When a free-standing (011) film of 8 cation layers cut from polar orthorhombic (Pca21) HfO2 (polar axis c, with 1 × (O replaced by 2 Cl) on each face per 37 Å² cell) is calculated with LDA on r2SCAN+rVV10 geometries (remark: not checked against measurements; includes the effect of the field from its faces' net charge; the bare film is only metastable; it may have no barrier to the lower form; only metastable), the E_sub per substitution of 2 Cl for one O on the pristine slab, using HCl and producing H2O (negative when energetically favoured) is -2.459 eV.
We ran r2SCAN+rVV10 on a free-standing (100) film of 6 cation layers cut from antipolar orthorhombic (Pbca) Hf0.5Zr0.5O2 (indexed on a 10.0 × 5.2 × 5.1 Å cell, Hf and Zr in alternate planes, with 3 H2O taken up on each face per 27 Å² cell) (remark: this method missed its lab check; the bare film is only metastable) and found that its average adsorption energy E_ads per H2O molecule, referenced to the clean slab (negative if favourable) is -1.513 eV.
We ran PBEsol on r2SCAN+rVV10 geometries on a freestanding ZrO2 membrane with (001) faces and 6 cation layers, derived from the polar oIII polymorph (Pca2_1) (polar axis [001], adsorbates: Cl⁻ (positive face) and H⁺ (negative face), 1 each per 27 Å²) (remark: not checked against measurements; rough, as the bare film leaves this phase) and found that its HCl uptake energy of the bare film, normalised to the number of charge pairs placed on its faces (negative if favourable) is -1.076 eV.